Computed values

Task: estimate the r2SCAN meta-GGA result for Pd2Cu2Zn in I4/mmm.
Answer: E_f -0.31 eV atom⁻¹

Task: estimate the DFT (PBEsol) result for CuAl4InO8 in R3m.
Answer: theoretical smallest valence-to-conduction band gap at the same k-point 0.434 eV

Task: estimate the PET-OMat-S (machine-learned potential) result for AlB4N5 in Imm2.
Answer: K_0 309 GPa

Task: estimate the vdW-DF-cx result for Au2GaAlSe4 in I-42m.
Answer: volume per atom 24.9 Å³ per atom